crystal & symmetry & case & theory & remark & result \\
\hline
ordered Hf₀.₅Zr₀.₅O₂ & Pc & vacancy–W complex (V_O–W_Hf), polar orthorhombic phase, Hf and Zr in alternate (001) planes, charge -2, on the O site with 2 Zr at 2.04 to 2.16 Å and 1 Hf at 2.13 Å, atom: Zr with 6 O at 2.19 to 2.50 Å and 1 W at 2.70 Å, 1.8 Å from the defect & r2SCAN & - & ground-state Bader charge of Zr 2.17 e; change in Zr Bader charge relative to the perfect crystal -0.50 e \\
amorphous mixed oxide of indium, gallium and zinc in the atomic proportions 1:1:2 & - & O atom (bonded to 2 In and 2 Zn at 1.90 to 2.29 Å), melt-quench model no. 8, without defects & LAK on r²SCAN geometries & such values missed their lab check; a learned potential made the glass & NQCC C_Q for ¹⁷O 1.97 MHz \\
a single Nb adatom at an A step (with a square microfacet) of Ni(111) & - & - & RPBE & the adatom is metastable, as it's lower once it enters or rearranges the surface & adatom energy at the step bottom relative to the terrace -1.197 eV \\
Al(MeCp)I2 adsorbed on Al-terminated D023-ZrAl3(110) & - & - & RPBE//rev-vdW-DF2 & the same calculation in rev-vdW-DF2 missed its lab check; some starts fell apart, so it may be short-lived & chemisorption or physisorption energy (negative if bound) -1.00 eV; ΔE_form (ref. Al(s), CH₄(g), HI(g), H₂(g)) 4.27 eV \\
MoSi₂ (molybdenum disilicide) & I4/mmm & substitutional K impurity at the Si site (K_Si) & r2SCAN & - & Bader charge on K 0.45 e; local magnetic moment on K 0 Bohr magnetons; defect relaxation volume 12.8 Å³; d_min(K-Mo) 2.45 Å; d_min(K-Si) 2.70 Å \\
P_i in amorphous WSi₂ & - & relaxed from the largest voids, site-averaged & r2SCAN & this method missed its lab check; a learned potential made the glass; single hops understate the barrier to diffusion & energy barrier of the most facile single hop 1.05 eV; solution energy at the saddle point of the lowest-barrier hop, relative to bulk P 1.37 eV \\
GaMe3 adsorbed on fluorinated anatase TiO2(001), with 4.7 terminal F per nm² & - & not dissociated, surface concentration 0.78E14 cm-2 & r²SCAN+rVV10 & the real surface's reconstruction is left out & net Bader charge of the adsorbate 0.12 e; change in vacuum level on adsorption -0.51 eV \\
pseudomorphic Al₀.₂₅Ga₀.₇₅N/GaN(0001) & - & Ga atom (bonded to 3 N at 1.95 to 2.00 Å; 1.9 Å from the defect's centre; 6.1 Å into the GaN from the interface at the Ga face (0001) of GaN) at an N vacancy (charge 0; spin moment 1 μB; 6.2 Å into the GaN from the interface at the N face (000-1) of GaN) in a stack & HSE06 & one small model of the interface; the alloy is an ordered stand-in & ground-state IAO charge of Ga 0.62 e \\